Simulation summary

## KNiGaF6 (P312)
PET-OMat-S (machine-learned potential) results
V/N: 15.6 Å3/atom

## MgScAlTe4 (I-4), +0.5% uniaxial strain along [110]
LDA results
calculated electronic band gap: 1.22 eV